AgGaSiSe4 (space group #82) by TASK => TASK-calculated energy separation between the lowest direct gap and the fundamental gap 0.09 eV
CuS (space group #38) by phonons alone in PBEsol, at 300 K => electron mean free path λ (300 K) 9.3 nm
double perovskite Ba2LuSbO6 by a calculation of effective masses (r2SCAN on HSE06's structure, without spin-orbit coupling) => effective hole mass mh* along the direction of smallest mass 2.76 m_0, highest hole effective mass in any crystal direction 2.76 m_0, splitting between the top two valence bands at the VBM 0.00 eV, smallest splitting between the lowest and next conduction bands near the conduction band minimum 0.84 eV, smallest separation ΔE_min to the next band for near-edge hole states 0.00 eV, energy separation between the CBM and the opposite-spin conduction band edge 0.00 eV
NaCuTe (space group #194) by r2SCAN+rVV10 => ρ 5.10 g/cm³, energy above the lowest-energy combination of other phases 24 meV atom⁻¹, atomisation energy per atom 3.16 eV per atom
CsHfF5 (space group #62) by hybrid DFT (HSE06) => calculated smallest valence-to-conduction band separation at the same k-point 9.25 eV
NaLiZnS2 (space group #156) by r2SCAN, averaged at 300 K => average hole effective mass 1.74 m_0
spinel HgCr2O4 by r2SCAN+U => net magnetic moment μ 0.86 μ_B/atom
Pb2(CN2)S (space group #166) by r2SCAN+rVV10 => ρ 6.66 g/cm³, energy above the lowest-energy combination of other phases 69 meV atom⁻¹, atomisation energy per atom 4.60 eV per atom
Cs2NaGaF6 (space group Fm-3m) by DFT (r2SCAN) => net magnetic moment μ 0.00 μ_B/atom
Be(BF4)F (space group #9) by r2SCAN, of the electrons alone, at long wavelengths => birefringence Δn 0.010, n 1.333
Ba3TiGe2O9 (space group #15), gap: G0W0 by the Bethe-Salpeter equation (on r2SCAN's bands) => lowest singlet exciton binding energy from the Bethe–Salpeter equation 2.181 eV, energy separation from S1 to the first bright excitonic state 1299 meV, energy spacing from the lowest singlet exciton (S1) to the first nondark one 0.000 meV, ΔEST 138.1 meV
cubic double perovskite Rb2NaBiF6 by DFT (r2SCAN) => highest hole effective mass in any crystal direction 6.45 m_0, splitting between the top two valence bands at the VBM 2.16 eV, smallest splitting between the lowest and next conduction bands near the conduction band minimum 0.29 eV, smallest separation ΔE_min to the next band for near-edge hole states 1.92 eV, larger of the average electron and hole effective masses 6.45 m_0, mean effective mass ratio max(me*, mh*)/min(me*, mh*) 3.65
Li2PtSe2 (space group Cmc21) by r2SCAN+rVV10 => εs 15.7
LiAlSiS4 (space group #16) by r2SCANh => calculated smallest valence-to-conduction band separation at the same k-point 4.16 eV, ρ 2.20 g/cm³
NiSi2P3 (space group #9) by PBEsol, Reuss's bound at 300 K => PBEsol Reuss bulk modulus KR at 300 K 110.6 GPa
Hf6CoTe2 (space group #189) by r2SCAN+rVV10 => max. eigenvalue of the ωp tensor 5.57 eV, difference between the maximum and minimum plasma frequencies 4.24 eV
BiGaCl4 (space group #8) by optB86b-vdW => net magnetic moment μ 0.00 μ_B/atom
Ag2PtBr6 (space group #148) by r2SCAN+rVV10 => E_form -0.41 eV per atom [lab value: Ag2PtBr6 (phase not stated): formation enthalpy = -398 kJ/mol (single crystal, 298 K)]
CsCu3S3 (space group #189), wavelength: 633, thickness: 10 by DFT (PBE) => yellowness (b*) 47, CIE 1976 a,b chroma 49, solar absorptance of a flat surface 58 %, visible light transmittance of a 10 nm thick film 95 %, width of the photon-energy range with indefinite permittivity 1.27 eV
LaNiSnH2 (space group P63/mmc) by r2SCAN+rVV10 => net magnetic moment μ 0.00 μ_B/atom
Na2Au2Sn (space group #166) by DFT (r2SCAN) => E_form -0.29 eV per atom
Cs2SiAsP (space group #12) by r2SCAN+rVV10 => E_form -0.63 eV per atom
PtInGa (space group #216) by r2SCAN+rVV10 => E_form -0.54 eV per atom
CdAlSbTe (space group #29) by DFT (r2SCAN) => ρ 5.04 g/cm³, energy above the lowest-energy combination of other phases 12 meV atom⁻¹, atomisation energy per atom 2.78 eV per atom
CaCrC2 (space group #194) by DFT (PBE) => net magnetic moment μ 0.00 μ_B/atom
Nb2PTe2 (space group #166) by r2SCAN+rVV10 => V/N 23.0 Å³/atom
LuSeCl (space group P21/m) by DFT (PBE) => εs 8.3
tetragonal YOCl by hybrid DFT (HSE06) => calculated E_gap 6.49 eV
Na4LiMg2AlF12 (space group P21) by DFT (r2SCAN) => ρ 3.10 g/cm³, energy above the lowest-energy combination of other phases 7 meV atom⁻¹, atomisation energy per atom 4.64 eV per atom
SnGeS2 (space group #31) by r2SCAN+rVV10 => net magnetic moment μ 0.00 μ_B/atom
HfSeS (space group #164), temperature: 300 by r2SCAN+D4 => fractional four-phonon contribution to the inverse lifetime of heat-carrying phonons at 300 K from Boltzmann transport theory at the r2SCAN level 6 %, MFP below which phonons contribute 50% of κ_lat at 300 K (r²SCAN, BTE) 77.6 nm
Ti3SnC2 (space group #164) by DFT (r2SCAN) => V/N 13.4 Å³/atom